Calculations on a Cu_Au center in AuRu2Nb2 [P4/mbm] (1/6 substitution) with r2SCAN+rVV10 yield a substitution energy of 0.88 eV. Calculations on Sb substituting for Ge (site 2 of 7) in Y4Ge7 [P21] (1 in 28) with MACE-MPA-0 (machine-learned potential) (remark: doubtful: the cells may differ in a second way, such as a distortion that only some of them made, so their differences needn't come from the stated change) yield a substitution energy of 0.20 eV.